DFT results

At the transition-state theory on rev-vdW-DF2//r2SCAN+rVV10 level, the reaction SiHCl3(g) → SiHCl2* + Cl* (dissociative adsorption) at two neighbouring atoms of a step's edge (bare Si and bare Si) on otherwise H-terminated Si(001)-(2×1) with nonrebonded SB steps (4.73 nm² cell) (remark: r2SCAN+rVV10 missed its lab check on barriers; a higher saddle may lie on the way; a spin crossing wasn't calculated) shows a log10 of the number of barrier crossings per second per free site from the gas at 1 Torr, 400 °C of 0.7, a log10 of the number of barrier crossings per second per free site from the gas at 1 Torr, 600 °C of 0.8, a log10 of the number of barrier crossings per second per free site from the gas at 1 Torr, 800 °C of 1.0, a log10 of the number of barrier crossings per second per free site from the gas at 1 Torr, 1000 °C of 1.1, a log10 of the surface reaction rate constant in s⁻¹, starting from the adsorbed state, at 400 °C of 9.2 and a log10 of the surface reaction rate constant in s⁻¹, starting from the adsorbed state, at 600 °C of 9.8.
According to transition-state theory on RPBE//r2SCAN+rVV10, the etch step (*N)2(*NH)SiF + NH3(g) → (*N)2SiF(NH2)···*NH2 (NH3 adding across the Si-N back bond (to *NH)) on β-Si3N4(0001) with 6.0 NH2 and 6.0 NH per nm² (1.50 nm² cell) (remark: r2SCAN+rVV10 missed its lab check on barriers; a higher saddle may lie on the way) has a decadic logarithm of the barrier-crossing frequency per vacant site in s⁻¹ from the gas at 1 Torr and 25 °C of -41.9, a decadic logarithm of the barrier-crossing frequency per vacant site in s⁻¹ from the gas at 1 Torr and 250 °C of -23.0 and a decadic logarithm of the barrier-crossing frequency per vacant site in s⁻¹ from the gas at 1 Torr and 600 °C of -12.9.
At the transition-state theory on HSE06-D3(BJ)//r2SCAN+rVV10 level, the reaction Ge2H6(g) → GeH3* + GeH3* (dissociative adsorption; GeH3 goes to the Si atom and GeH3 to the P atom) at the two atoms of one dimer (bare Si and bare P) on 2×1-reconstructed Si(001), otherwise H-terminated (2.36 nm² cell) (remark: r2SCAN+rVV10 missed its lab check on barriers) shows a log10 of the number of barrier crossings per second per free site from the gas at 1 Torr, 400 °C of 1.3, a log10 of the number of barrier crossings per second per free site from the gas at 1 Torr, 600 °C of 1.5, a log10 of the number of barrier crossings per second per free site from the gas at 1 Torr, 800 °C of 1.7, a log10 of the number of barrier crossings per second per free site from the gas at 1 Torr, 1000 °C of 1.9, a log10 of the surface reaction rate constant in s⁻¹, starting from the adsorbed state, at 400 °C of 7.7 and a log10 of the surface reaction rate constant in s⁻¹, starting from the adsorbed state, at 600 °C of 8.8.
According to transition-state theory on HSE06-D3(BJ)//r2SCAN+rVV10 with a ωB97M-V cluster correction, the etch step (*Ge)2(*GeCl)SiCl + HCl(g) → (*Ge)2SiCl2 + *GeHCl (HCl breaking the Si-Ge dimer bond) on Si0.5Ge0.5(100)-(2×1), with one Cl on each dimer atom (at the Si that starts bonded to Cl at 2.04, Ge at 2.38, Ge at 2.39 and Ge at 2.46 Å, whose 2.46 Å bond breaks, 1.22 nm² cell) (remark: r2SCAN+rVV10 missed its lab check on barriers; one random arrangement of the alloy) has a decadic logarithm of the barrier-crossing frequency per vacant site in s⁻¹ from the gas at 1 Torr and 25 °C of -26.2, a decadic logarithm of the barrier-crossing frequency per vacant site in s⁻¹ from the gas at 1 Torr and 250 °C of -13.7, a decadic logarithm of the barrier-crossing frequency per vacant site in s⁻¹ from the gas at 1 Torr and 600 °C of -6.9 and a log10 k (k in s⁻¹, reaction from the adsorbed state, 25 °C) of -19.4.